DFT results

orthorhombic CaYB8 in Cmmm by DFT (PBE) → net magnetic moment μ 0.00 μ_B/atom